First-principles data

PBE gives Ta2O5 (Pmmn) (-2% biaxial strain in the (100) plane) a d_max from O to its first coordination shell of 2.188 Å and a relative change in the (100) interplanar spacing of 1.460 %. HSE06@PBE gives BaCdF4 (R-3m) a calculated band-gap energy of 5.95 eV. r2SCAN+rVV10 gives MgPt (R-3m) (remark: doubtful: it includes the strain energy of another functional's geometry) a ΔE relative to P213 of 153.7 meV per atom. PBEsol predicts that HfTiSi4 (F222) (remark: doubtful: it includes the strain energy of another functional's geometry) has a formation energy per atom of -0.61 eV/atom.